Q: What does HSE give for Ca2 N2 Sn1 [#12]?
A: The density of states within about 0.2 eV of the Fermi level is 0.072 states/eV per atom, the shear modulus (Hill average) is 55.48 GPa, the Young's modulus (Hill average) is 136.1 GPa, the Poisson's ratio (Hill average) is 0.226, the longitudinal speed of sound in a polycrystal is 5.876 km/s and the transverse speed of sound in a polycrystal is 3.495 km/s.

Q: What does HSE give for B1 Ga1 Zr2 [#166]?
A: The density of states within about 0.2 eV of the Fermi level is 0.349 states/eV per atom and the mean Fermi velocity is 6.032 10⁵ m/s.

Q: What does MVS give for Zn2PbAs3 [Cm]?
A: The density of states within about 0.2 eV of the Fermi level is 0.400 states/eV per atom.

Task: estimate the r²SCAN+rVV10 result for C1 S2 [#194].
Answer: density of states within about 0.2 eV of the Fermi level 0.543 states/eV per atom and energy relative to the Cmce structure 1520 meV/atom

Q: What does GGA-PBEsol give for Gd1 P1 Rh1 [#109]?
A: The density of states within about 0.2 eV of the Fermi level is 0.507 states/eV per atom, the spin polarisation near the Fermi level is 7.98 % and the largest spin moment on one atom is 6.930 μB.

Q: What does WC give for In1 S1 [#139] (at 1.5 GPa)?
A: The density of states within about 0.2 eV of the Fermi level is 0.038 states/eV per atom.

Task: estimate the rMS-RPBEl result for AuSe2Br6 [P-1] (at 1 GPa).
Answer: density of states within about 0.2 eV of the Fermi level 0.316 states/eV per atom

Q: What does GGA-PBEsol give for C1 Co1 Mn1 Si2 Y2 [#8] (-1% uniaxial strain along [001])?
A: The density of states within about 0.2 eV of the Fermi level is 0.461 states/eV per atom, the energy relative to the unstrained cell is 0.786 meV/atom and the uniaxial stress, positive in tension is -1.875 GPa.

Q: What does MS0 give for Ca2 N2 Ni1 [#12]?
A: The density of states within about 0.2 eV of the Fermi level is 0.145 states/eV per atom.

Task: estimate the r²SCAN result for Ba3Ge2Si2 [Immm] (at 3 GPa).
Answer: density of states within about 0.2 eV of the Fermi level 0.480 states/eV per atom

Q: What does LDA give for In1 Pd3 Sn2 [#187] (at 3 GPa)?
A: The density of states within about 0.2 eV of the Fermi level is 0.479 states/eV per atom.

Q: What does HSE give for Cu2 Rh5 [#71] (-1.2% uniaxial strain along [001])?
A: The density of states within about 0.2 eV of the Fermi level is 0.784 states/eV per atom, the energy relative to the unstrained cell is 1.671 meV/atom and the uniaxial stress, positive in tension is -3.430 GPa.

Q: What does vdW-DF3-opt2 give for Co2 Sb2 Zr1 [#164]?
A: The density of states within about 0.2 eV of the Fermi level is 0.800 states/eV per atom.

Q: What does LDA give for Ba2 In1 Li6 [#164] (-3% uniaxial strain along [0001]) (remark: doubtful: the k-mesh, or the interpolation on it, may be too coarse)?
A: The density of states within about 0.2 eV of the Fermi level is 0.704 states/eV per atom, the energy relative to the unstrained cell is 0.801 meV/atom and the uniaxial stress, positive in tension is -0.302 GPa.

Task: estimate the BLYP result for Al1 La1 O6 Pt1 [#149] (-2% biaxial strain in the (10-10) plane).
Answer: density of states within about 0.2 eV of the Fermi level 0.905 states/eV per atom, energy relative to the unstrained cell 6.331 meV/atom and mean in-plane stress, positive in tension -3.794 GPa

Q: What does WC give for Bi1 In1 Zr4 [#65] (+3% biaxial strain in the (100) plane)?
A: The density of states within about 0.2 eV of the Fermi level is 0.748 states/eV per atom.

Task: estimate the GGA-PBEsol result for Nb3Ru4Ni [I4/mmm].
Answer: density of states within about 0.2 eV of the Fermi level 0.936 states/eV per atom, spin polarisation near the Fermi level -28.09 %, shear modulus (Hill average) 88.37 GPa, Young's modulus (Hill average) 237.6 GPa, elastic constant C11 413.4 GPa and elastic constant C12 158.0 GPa

Q: What does GGA-PBEsol give for B2 Cd1 Te4 [#97]?
A: The density of states within about 0.2 eV of the Fermi level is 0.155 states/eV per atom.

Q: What does GGA-PBEsol give for Ba2AgCd4Al3 [P-4m2]?
A: The density of states within about 0.2 eV of the Fermi level is 0.520 states/eV per atom.

Task: estimate the mBEEF result for Co3 Fe4 [#139].
Answer: density of states within about 0.2 eV of the Fermi level 0.481 states/eV per atom, spin polarisation near the Fermi level -44.83 % and largest spin moment on one atom 2.927 μB

Q: What does GGA-PBEsol give for Au3 Zr1 [#59]?
A: The density of states within about 0.2 eV of the Fermi level is 0.491 states/eV per atom.

Task: estimate the BEEF-vdW result for Ba2 Cu1 O6 W1 [#139].
Answer: density of states within about 0.2 eV of the Fermi level 0.095 states/eV per atom, spin polarisation near the Fermi level -11.22 % and largest spin moment on one atom 0.604 μB

Task: estimate the r²SCAN result for Al2 Ga3 Hf3 [#47] (on the lattice of Ti3Ga3Al2).
Answer: density of states within about 0.2 eV of the Fermi level 0.373 states/eV per atom, shear modulus (Hill average) 104.3 GPa, Young's modulus (Hill average) 263.1 GPa, Poisson's ratio (Hill average) 0.261, longitudinal speed of sound in a polycrystal 5.503 km/s and transverse speed of sound in a polycrystal 3.130 km/s

Task: estimate the HSE result for Bi2 Mg7 [#162] (remark: doubtful).
Answer: density of states within about 0.2 eV of the Fermi level 0.381 states/eV per atom